{"compound": "NaScAt4", "space_group": "P2/m", "method": "r2SCAN+rVV10", "average partial charge on sodium by Bader partitioning [e]": 0.85, "average partial charge on scandium by Bader partitioning [e]": 1.74, "average partial charge on astatine by Bader partitioning [e]": -0.65}
{"compound": "HfTiSbP", "space_group": "P-3m1", "method": "DFT-r2SCAN", "average partial charge on hafnium by Bader partitioning [e]": 1.61, "average partial charge on titanium by Bader partitioning [e]": 1.41, "average partial charge on antimony by Bader partitioning [e]": -1.17, "average partial charge on phosphorus by Bader partitioning [e]": -1.85}